Calculated properties

| Formula | Space group | System | Method | Remark | Result |
|---|---|---|---|---|---|
| bare Ir(111) | - | reaction WF5* → WF4* + F* (further dissociation; following WF6 → WF5* + F*; the grafted W is bonded to three Ir of the surface), 1.02 nm² cell | r2SCAN+rVV10 | - | W-F distance at the transition state (a bond that the reaction breaks) 2.62 Å; lower bound on the transition state's imaginary frequency 93 cm-1 |
| InGaZnO4 (amorphous, low density, 4.75 g/cm³) | - | Zn atom (bonded to 4 O; 3.54 Å from the defect) at an O vacancy (charge 0; the missing O was bonded to 1 In, 1 Ga and 1 Zn; nearest metals In at 1.5 Å, Zn at 1.7 Å, Ga at 2.7 Å, Zn at 2.9 Å and Zn at 3.5 Å) | LAK on r2SCAN geometries | such values missed their lab check; a learned potential made the glass; includes a lasting rearrangement of the glass | quadrupole coupling C_Q of ⁶⁷Zn -26.2 MHz |
| fluorinated anatase TiO2(101), with 5.2 terminal F and 5.2 bridging F per nm² | - | etch step *TiF2 + *O + HF(g) + HF(g) → *TiF2-F + *O-H + HF(g) (HF splitting its H-F bond over TiF2 and O, with a second HF as the proton's relay), 1.16 nm² surface cell | rev-vdW-DF2//r2SCAN+rVV10 | not checked against measurements | co-adsorption energy of both molecules before reaction (negative if bound) -0.58 eV; reaction energy (from the separated reactants to the separated products) 0.55 eV; reaction energy (from the separated reactants to the adsorbed products, before desorption) 0.26 eV; desorption energy of the gaseous product 0.29 eV |
| HfZrO4 | Pc | C on O's site next to Si on Hf's site, polar orthorhombic phase, Hf and Zr in alternate (001) planes, charge -2, on the O site with 2 Hf at 2.13 to 2.25 Å and 2 Zr at 2.13 to 2.26 Å, atom: C with 1 Si at 1.82 Å, 2 Zr at 2.17 to 2.25 Å and 1 Hf at 2.29 Å, part of the defect | r2SCAN meta-GGA | - | Bader charge of C (ground state) -2.06 e |
| HfNi4P2 | P4_2/mnm | r2SCAN-optimized geometry | r2SCAN + spin-orbit coupling | - | ballistic conductance per area (across the (001) plane) 0.660 ×10¹⁵ S/m²; ballistic conductance per area (across the (100) plane) 0.565 ×10¹⁵ S/m²; ballistic conductance per area (across the (110) plane) 0.584 ×10¹⁵ S/m²; ballistic conductance per area (across the (101) plane) 0.643 ×10¹⁵ S/m²; ballistic conductance per area (across the (111) plane) 0.630 ×10¹⁵ S/m² |
| the gas-phase dissociative ionization e⁻ + WCl5(PMe3) → WCl5 + PMe3⁺ + 2 e⁻ | - | - | B2GP-PLYP-D3(BJ)//ωB97X-D3(BJ) | not checked against measurements | thermochemical threshold energy at 0 K 9.42 eV |
| otherwise H-terminated Si(110) | - | reaction GeH4(g) → GeH3* + H* (dissociative adsorption) at two bonded surface atoms (bare Ge and bare Ge), 1.25 nm² surface cell | transition-state theory on rev-vdW-DF2//r2SCAN+rVV10 | r2SCAN+rVV10 missed its lab check on barriers | log10 of the rate of crossing the barrier in s⁻¹ (from the gas at 1 Torr, per free site, 400 °C) -1.3; log10 of the rate of crossing the barrier in s⁻¹ (from the gas at 1 Torr, per free site, 600 °C) -0.3; log10 of the rate of crossing the barrier in s⁻¹ (from the gas at 1 Torr, per free site, 800 °C) 0.4; log10 of the rate of crossing the barrier in s⁻¹ (from the gas at 1 Torr, per free site, 1000 °C) 1.0; log10 of the rate constant of crossing the barrier in s⁻¹ (from the adsorbed state, 400 °C) 6.2; log10 of the rate constant of crossing the barrier in s⁻¹ (from the adsorbed state, 600 °C) 7.5 |
| Ce-substituted Pca2₁ Hf0.5Zr0.5O2, 18.8% of cation sites | - | zero external stress, one special quasi-random Hf13Zr13Ce6O64 cell, domain-wall-free switching with interchange of the spacer and polar layers | r2SCAN+rVV10 | not checked against measurements | switching barrier 26.2 meV per formula unit; energy of the reversed state relative to the start, with the dopants left in place 1.7 meV per formula unit; spontaneous polarization (half the charge switched along c) 45.0 μC/cm² |
| antipolar orthorhombic (Pbca) Hf0.5Zr0.5O2 with Al on 12.5% of the cation sites, Ge on 6.25% of the cation sites and compensating vacancies on 3.12% of the O sites | - | stress-free, one quasi-random Hf13Zr13Al4Ge2O62 cell | DFT-LDA | not checked against measurements; the polar phase is strongly distorted | energy relative to the polar Pca21 phase -11.1 meV per formula unit |
| tetragonal (P42/nmc) Hf0.5Zr0.5O2 with Si on 6.25% of the cation sites | - | stress-free, one quasi-random Hf15Zr15Si2O64 cell | r2SCAN+rVV10 | the tetragonal cell is distorted, and is tetragonal only on average | volume per cation site 33.15 Å³ |
| InH2⁻ formation through loss of neutral PH3 in DEA to gaseous InH2(PH3) | - | - | B2GP-PLYP-D3(BJ)//ωB97X-D3(BJ) | not checked against measurements | thermochemical threshold energy at 0 K -0.94 eV |
| polar orthorhombic (space group No. 29) ZrO2 co-substituted with La (3.12% of cation sites) and Gd (3.12% of cation sites) plus compensating O-site vacancies (1.56% of O sites) | - | unstressed, one Zr30LaGdO63 special quasi-random structure, single-domain, long axis labelled 1, positive 3 along the polarization relative to the fluorite parent phase | r2SCAN+rVV10 | not checked against measurements | piezoelectric constant d33 -3.2 pm/V; piezoelectric constant d31 -1.7 pm/V; piezoelectric constant d32 -4.1 pm/V; piezoelectric constant d15 -2.8 pm/V; piezoelectric constant d24 8.2 pm/V; piezoelectric constant d33,f of a clamped film (along c) -5.07 pm/V |
| bare NiAl(110) | - | C atom (bonded to 3 H and N) of intact adsorbed HNEtMe, coverage 1.08 per nm² | RPBE ΔSCF on r2SCAN+rVV10 geometries | not checked against measurements; the hole is probably overscreened in this small cell | core-level C 1s binding-energy shift (relative to C bonded to 3 H and N in gaseous HNEtMe, after adding the adsorbate-free surface's work function) -0.62 eV |
| rutile SnO2 | P4_2/mnm | fluorine-for-oxygen substitution (F_O), direction-averaged, q = +1, n_def = 1e20 cm⁻³, carrier-phonon scattering not included | HSE06 (partly with r2SCAN force constants) + T-matrix and Boltzmann transport | the same calculation in r2SCAN missed its lab check on dopants that give free carriers; the defect's scattering is probably a little low | lattice thermal conductivity at 300 K (free paths limited by boundaries to 20 nm) 11.5 W/(m K); lattice thermal conductivity at 300 K (free paths limited by boundaries to 100 nm) 21.8 W/(m K); lattice thermal conductivity at 300 K (free paths limited by boundaries to 1000 nm) 34.5 W/(m K) |
| substrate-free HfO2 film 7 cation layers thick, cut parallel to the (110) plane of the cubic Fm-3m crystal | - | bare surfaces, constrained to its original symmetry | PBEsol on r2SCAN+rVV10 geometries | not checked against measurements; keeps its phase only while its symmetry is held | surface energy (mean of both faces) 1.55 J/m2; energy relative to the bulk monoclinic (P21/c) phase 700.7 meV per cation; magnitude of the difference between its faces' vacuum levels 0.00 eV |
| YF3 (010) | - | ligand transfer F* + SiHCl(CH3)2 → Cl* + SiHF(CH3)2, which hands Cl to a top Y atom (originally bonded to 8 F), 1.66 nm² surface cell | r2SCAN+rVV10 | - | length of the new Cl-Y bond in the product 2.73 Å |
| amorphous Ga2O3 | - | Ga atom (bonded to 4 O and 1 H; to 5 O without the defect; 1.77 Å from the defect) at an O vacancy holding one H (charge +1; as H on metal; the missing O was bonded to 3 Ga; nearest metals Ga at 1.7 Å, Ga at 1.9 Å, Ga at 2.5 Å, Ga at 3.1 Å and Ga at 3.5 Å) | r2SCAN meta-GGA | such values missed their lab check; a learned potential made the glass | quadrupole coupling C_Q of ⁷¹Ga -32.1 MHz; field-gradient asymmetry η 0.57 |
| periclase (MgO) | - | interstitial argon (Ar_i), using elemental reference phases for the atomic chemical potentials | rev-vdW-DF2 with HSE06 band edges | a lower state may be missing; not checked against measurements | formation energy with Fermi level in mid gap 12.37 eV; most stable charge with Fermi level in mid gap 0.00 e |
| free-standing (001) slab of tetragonal (P42/nmc) ZrO2 with 4 cation layers | - | indexing cell: 3.6 × 3.6 × 5.2 Å, surface substitution: O → 2 F, count on each face: 2 per 26 Å² cell | one-shot HSE06 on r2SCAN+rVV10 orbitals and geometries | not checked against measurements | energy of the crystal that it was cut from relative to the bulk monoclinic (P21/c) phase 96.6 meV per cation |
| β-Si3N4(0001) (θ_F = 6.0 nm⁻², θ_NH = 6.0 nm⁻²) | - | reaction Si* + F* + CH4(g) → Si(CH3)* + HF(g) at a top Si atom (originally bonded to 3 N and 1 F), 1.50 nm² surface cell | rev-vdW-DF2//r2SCAN+rVV10 | not checked against measurements | reaction energy of the ligand's uptake 1.64 eV |
| gadolinium and fluorine co-doped monoclinic HfO2 (P21/c) with cation-site and anion-site dopant fractions of 6.25% and 3.12% respectively | - | cell and ions relaxed to zero stress, single Hf30Gd2O62F2 SQS cell | r2SCAN meta-GGA | - | mean static permittivity (at fixed strain) 17.5; lowest principal static permittivity (at fixed strain) 14.8; middle principal static permittivity (at fixed strain) 18.1; highest principal static permittivity (at fixed strain) 19.7 |
| SiCl4 adsorbed on GaN(10-10), with one NH2 on each top Ga and one H on each top N | - | coverage 1.01 per nm², intact | ωB97M-V//r2SCAN+rVV10 | not checked against measurements; at best metastable, as a reacted form is lower in r2SCAN+rVV10 | adsorption energy (negative if bound) -1.25 eV |
| gas-phase dissociative electron attachment e⁻ + c-C3H6 → C3H5⁻ (SMILES [CH]1CC1) + H | - | parent molecule: cyclopropane | B2GP-PLYP-D3(BJ)//ωB97X-D3(BJ) | not checked against measurements | thermochemical threshold energy at 0 K 4.27 eV |
| InAs (F-43m) with a substitutional aluminum concentration of 1.1×10²¹ cm⁻³ (6.25% of the indium sublattice) | - | ordered neutral dopants, r2SCAN+rVV10 lattice parameters of the pristine host, spin-orbit coupling neglected | TASK on r2SCAN geometries | not checked against measurements | band velocity relative to the undoped band's (corrected for the array's band folding, conduction band, at the level that one electron per dopant would reach) 0.98; spectral weight kept by the unfolded band (conduction band, at the level that one electron per dopant would reach) 97 %; share of the band on Al (conduction band, at the level that one electron per dopant would reach) 1.4 %; share of the band on the replaced atom before doping (conduction band, at the level that one electron per dopant would reach) 3.2 % |
| polar orthorhombic (space group No. 29) ZrO2 co-substituted with La (6.25% of cation sites) and Ti (3.12% of cation sites) plus compensating O-site vacancies (1.56% of O sites) | - | zero external stress, one special quasi-random Zr29La2TiO63 cell, domain-wall-free switching with interchange of the spacer and polar layers | DFT (PBEsol) | the same calculation in r2SCAN+rVV10 missed its lab check; real films switch at far lower fields | intrinsic coercive field from the path's steepest slope (forward) 7.0 MV/cm; intrinsic coercive field from the path's steepest slope (backward) 7.0 MV/cm |
| an isolated pair of neutral Cu atoms | - | lowest electronic state found, relative to the separate atoms | scalar-relativistic r2SCAN | not checked against measurements | interaction energy (2 Å apart) -2.021 eV |
| N2* dissociation into 2 N* on the Si-terminated (112) surface of tetragonal MoSi2 | - | - | r2SCAN+rVV10//rev-vdW-DF2 | the same calculation in rev-vdW-DF2 missed its lab check; the surface itself rearranges | activation barrier from the adsorbed reactant 1.06 eV; energy of the transition state relative to the gas-phase reactant 0.94 eV |
| bond scission of adsorbed CH3C(C)C(CH3)O that gives CH3C(C)C(CH2)O* and H* on ruthenium (0001) | - | - | optB88-vdW//rev-vdW-DF2 | the same calculation in rev-vdW-DF2 missed its lab check | activation barrier from the adsorbed reactant 0.70 eV |
| HfO2/SiO2 gate stack on Si0.5Ge0.5(001) biaxially strained to Si | - | Ge atom (bonded to 2 Si at 2.37 to 2.38 Å and 2 Ge at 2.40 to 2.41 Å; 7.4 Å into the Si0.5Ge0.5 from the Si0.5Ge0.5/SiO2 interface at the channel's upper face) in a stack | r2SCAN ΔSCF on HSE06 geometries | atoms' shifts narrowly missed their lab check; one small model of the interface; the alloy is an ordered stand-in | core-level Ge 2p binding-energy shift (relative to the mean line inside the Si0.5Ge0.5) -0.04 eV |
| reaction MoO2(acac)2(g) + 15/16 (CH3)3CNH2(g) → Mo(s) + 19/8 CH3CCC(CH3)O(g) + 15/16 CH3CN(g) + 29/8 H2O(g) | - | acac: acetylacetonate | ωB97M-V with measured sublimation enthalpies | this method missed its lab check | reaction enthalpy at 298 K 5.95 eV |
| the gas-phase abstraction Ru(chd)(CO)3 + H → Ru(cyclo[CH2CHCHCHCHCH])(CO)3 + H2 | - | chd: 1,3-cyclohexadiene | ωB97X-D3(BJ) | - | reaction entropy at 298 K and 1 bar 37.7 J/(mol K); zero-point contribution to the reaction enthalpy -10.9 kJ/mol |
| reaction Al(C2H5)2(Cp)* → Al(C2H5)(Cp)* + C2H5* on Al-terminated RuAl(100) | - | - | rev-vdW-DF2 | this method missed its lab check | activation barrier from the adsorbed reactant 0.79 eV; energy of the transition state relative to the gas-phase reactant -1.02 eV |